* amorphous SiO₂ with 4.1×10¹⁴ OH/cm², reaction O-H* + MoO2Cl2 → O-MoO2Cl* + HCl at a full inhibitor layer of 1,2,4-triazole (bound by triazole + OH* → C2H2N3* + H2O; 3.4 per nm²), lateral cell area 1.45 nm², under 10 Pa of gas: transition-state theory on rev-vdW-DF2//r²SCAN+rVV10 (remark: not checked against measurements; one patch of a glass that a learned potential made; the slab has a lower form; with estimated vibrations) log10(k/s⁻¹) from the adsorbed state at 400 °C -5.6